Compound; Symmetry; Case; Theory; Remark; Result
HZO; Pc, monoclinic; tungsten-hydrogen pair (W_Hf–H_i), polar orthorhombic phase, Hf and Zr in alternate (001) planes, charge -2, spin 1/2, about C1 symmetry, nucleus: O with 1 Hf at 2.04 Å, 1 W at 2.06 Å, 1 Zr at 2.06 Å and 1 H at 2.20 Å, 2.06 Å from the atom with the most spin; r2SCAN on HSE06 geometries; in a test radical the isotropic part was over 25% off the all-electron value; "isotropic ¹⁷O hyperfine coupling a -2.27 MHz; axial ¹⁷O hyperfine coupling b (A∥ = a + 2b) -5.64 MHz"
unsupported 8-cation-layer (101) slab cleaved from ferroelectric o-ZrO2 (Pca21); -; polar axis c, with 3 NH3 taken up on each face per 37 Å² cell; r2SCAN+rVV10; "not checked against measurements; it may have no barrier to the lower form; sensitive to the arrangement of H; only metastable; the k-mesh can miss a band edge"; "ionisation energy (polarization's negative face) 4.47 eV; electron affinity (polarization's negative face) 1.89 eV"
hydrogen-terminated Si(110) surface; -; band of the Ge-H stretch of GeH bonded to three Si (2 modes per cell) at the reacting site before the step H* + H* → H2(g) (at two top atoms that face each other across a trough (Ge-H and Ge-H)), 1.3 nm² cell; r2SCAN+rVV10; not checked against measurements; infrared intensity (per cell, field normal to the surface) 31 km/mol
gaseous SbMe2(NEtMe); -; name: (ethylmethylamido)dimethylantimony; binary-encounter-Bethe (BEB) theory on G0W0 levels//ωB97X-D3(BJ); not checked against measurements; "total electron-impact ionization cross section at 70 eV 23.2 Å²; total electron-impact ionization cross section at 100 eV 22.2 Å²; total electron-impact ionization cross section at 200 eV 17.1 Å²; total electron-impact ionization cross section at 500 eV 9.81 Å²; total electron-impact ionization cross section at 1000 eV 5.89 Å²"
rupture of the Si–Cl bond of the post-halogen-etch silicon model cluster Si(SiH3)3–Cl by HF(aq); -; 6 further explicit waters, etchant at 1 mol/L, associative path; LC-ωPBE-D3(BJ)/SMD//B3LYP-D4; "this method missed its lab check; the change with temperature is unreliable; rough, as its top isn't a saddle"; log10 of the Eyring rate per bond in s⁻¹ (80 °C, 1 mol/L of etchant) 6.0
2H-aluminum nitride; -; boron-yttrium pair (B_Al–Y_Al), charge +1, spin 1/2, about Cs symmetry, nucleus: Y with 5 N at 2.15 to 2.96 Å, part of the defect, 2.96 Å from the atom with the most spin; HSE06; the isotropic part lacks core polarization; "principal ⁸⁹Y hyperfine value (smallest in size) 0.28 MHz; principal ⁸⁹Y hyperfine value (middle in size) 1.65 MHz; principal ⁸⁹Y hyperfine value (largest in size) 1.70 MHz"
the reaction NbI5* + H* → NbI4* + HI* on Si-terminated NbSi2(10-12) precovered with 9.8 H per nm²; -; 1.53 nm² cell; rev-vdW-DF2; "this method missed its lab check on clean surfaces' barriers; the barrier may be too high, as the path starts above the reactants' lowest state; the surface itself rearranges; the layer rearranges into a higher form than its reference, and a lower one may exist"; energy of the transition state less that on the clean surface, both relative to the gas 1.79 eV
bare α-Al2O3(0001); -; reaction SiH2Cl2 → SiH2Cl* + Cl* (dissociative adsorption), 1.37 nm² cell; RPBE//r2SCAN+rVV10; not checked against measurements; "adsorption energy before reaction (negative if bound) 0.01 eV; reaction energy (from the separated reactants to the product) -0.95 eV; reaction energy (from the separated reactants to the product, at the best site found) -1.27 eV"
BP (F-43m) with C on 6.25% of the B sites (2.7×10²¹ cm⁻³); -; periodic array of neutral dopants, at the undoped r2SCAN lattice, no spin-orbit coupling; TASK on r2SCAN geometries; not checked against measurements; "band velocity relative to the undoped band's (corrected for the array's band folding, at the Fermi surface) 0.97; spectral weight kept by the unfolded band (at the Fermi surface) 80 %; share of the band on C (at the Fermi surface) 7.6 %; share of the band on the replaced atom before doping (at the Fermi surface) 2.3 %"
fluorinated bixbyite Y2O3(111), with 3.1 F per nm²; -; reaction Y(OCH3)* + F* + CH3OH(g) → Y(OCH3)2* + HF(g) at a top Y atom (originally bonded to 3 O and 3 F), 1.94 nm² cell; ωB97M-V//r2SCAN+rVV10; not checked against measurements; reaction energy of the ligand's uptake 0.52 eV
m-hafnium oxide; -; rhodium substitutional on hafnium, charge 0, spin 1/2, about C1 symmetry, nucleus: Hf with 7 O at 2.04 to 2.25 Å, 3.85 Å from the atom with the most spin; HSE06; -; "net spin on the atom (in its Voronoi cell) 0.004 electrons; net d spin on the atom (in its PAW sphere) 0.003 electrons"
bare W(110); -; "band of the umbrella of CH3 bonded to N (mixed with the antisymmetric deformation of CH3 bonded to Si and W; 2 modes per cell) at the reacting site after the step SiMe3(NMe2) → SiMe3* + NMe2*, 1.1 nm² cell"; PBEsol; "not checked against measurements; the product may have lower forms"; infrared intensity (per cell, field normal to the surface) 1.9 km/mol
amorphous In-Zn oxide (In:Zn = 1:5); -; "O atom (neighbours Zn at 1.94 Å (which has 3 O), Zn at 2.00 Å (4 O), Zn at 2.00 Å (4 O), Zn at 2.09 Å (4 O); 2.35 Å from the defect) at an O vacancy (charge +2; the missing O was bonded to 4 Zn; nearest metals Zn at 2.0 Å, Zn at 2.4 Å, Zn at 2.4 Å, Zn at 2.5 Å and Zn at 3.2 Å)"; r2SCAN with a full core hole; "such values missed their lab check; a learned potential made the glass; includes a lasting rearrangement of the glass"; "shift of the onset of the O K-edge absorption (relative to the same atom without the defect) -0.05 eV; shift of the centroid of the O K-edge absorption (relative to the same atom without the defect) -0.32 eV"
one F atom replacing one O atom in a-Ga2O3; -; at an O site originally bonded to Ga at 1.84 Å, Ga at 1.84 Å, Ga at 1.91 Å, Fermi level at the conduction band minimum, against ½F2 and ½O2; HSE06 (relaxed in HSE06); "a learned potential made the glass; not checked against measurements; one site in one model; may include the glass's own relaxation; includes a lasting rearrangement of the glass"; formation energy (charge +1) 0.51 eV
α-AlF3(01-12) with one added AlF3 unit; -; ligand transfer F* + BBr3 → Br* + BFBr2, which hands Br to the added Al atom (originally bonded to 5 F), 1.92 nm² cell; r2SCAN+rVV10; "this method missed its lab check on barriers; a more strongly bound state lies off this path; the barrier may be largely the molecule's release from another site"; overall barrier (largest rise from any state to a later one, desorption included) 0.88 eV
amorphous In-Ga-Zn oxide (In:Ga:Zn = 2:3:1); -; "O atom (bonded to 3 Ga; 3.09 Å from the defect) at an O vacancy with one H 2.1 Å away (charge -1; as H on metal; the missing O was bonded to 1 In and 2 Ga; the metals nearest to the vacant site are Ga at 1.6 Å, Ga at 1.6 Å, In at 2.3 Å, Ga at 3.5 Å and Ga at 3.8 Å)"; LAK on r2SCAN geometries; "such values missed their lab check; a learned potential made the glass; metals trap two of the electrons, and in HSE06 such forms are almost never as stable as charge +1"; quadrupole coupling C_Q of ¹⁷O 5.24 MHz